Computed values

formula	symmetry	case	theory	calculated band gap [eV]	expt.
orthorhombic Ru₂Rh₂Co	Immm, no. 71	-	PBEsol+DMFT	0.00	-
trigonal PNSe	P3₂, no. 145	-	r²SCAN	2.02	-
tetragonal K₂SeI₄	I4/mmm, no. 139	-	r2SCAN+SOC	1.61	-
tetragonal Rb₂CdO₂	I4/mmm, no. 139	-	HSE	2.92	-
Pd2Al	C2/m	-	r2SCAN+SOC	0.00	-
half-Heusler HfPdSn	-	-	GGA-PBEsol	0.39	-
tetragonal InGaSbP	P4/nmm, no. 129	-	HSE	0.00	-
trigonal ordered GaAs₀.₂₅Sb₀.₇₅	P3m1, no. 156	on the lattice of In4AsSb3	r²SCAN	0.00	unstrained GaAs0.25Sb0.75 (alloy, F-43m): band gap 0.68 eV (polycrystal, 300 K, optical)
HfIn2Al	I-4m2	-	LAK	0.00	-
CdHgZn2S4	Cm	+1.5% uniaxial strain along [010], other dimensions held	sX-LDA	1.72	-
trigonal TaNbSi₂C₄	P3m1, no. 156	-1.5% biaxial strain in the (10-10) plane	HSE12s	0.00	-
tetragonal ordered BaSe₀.₇₅Te₀.₂₅	I4/mmm, no. 139	+0.5% uniaxial strain along [110]	HSE	2.64	-
trigonal LiYS₂	P3̄m1, no. 164	-	WC	1.77	-
orthorhombic Ti₂VSi₂Ge	Cmmm, no. 65	-	optPBE-vdW	0.00	-
monoclinic La₄Pt₄MgCd	C2/m, no. 12	-	DFT-LDA	0.00	-
cubic Cs₂LiBiCl₆	Fm3̄m, no. 225	-	HSE	4.55	-